DFT results

Calculations on the gas-phase insertion pathway from TaI₅ + SiH₂ to Ta(SiH₂I)I₄ with ωB97X-D3(BJ) (remark: the bond is only partly broken in the product) yield a Hirshfeld charge on Ta in the product of 0.24 e and a Hirshfeld charge on Si in the product of 0.13 e.

Calculations on the gas-phase insertion pathway from TaF₅ + SiCl₂ to Ta(SiCl₂F)F₄ with ωB97X-D3(BJ) yield a Hirshfeld charge on Ta in the product of 0.85 e and a Hirshfeld charge on Si in the product of 0.29 e.